Within HSE06, yttrium tin antimonide (YSnSb2) (space group P4/mmm, #123) (remark: doubtful: it includes the strain energy of another functional's geometry) is found to have an E_mix (ref. SnSb and YSb, both Fm-3m) of 110.1 meV per atom.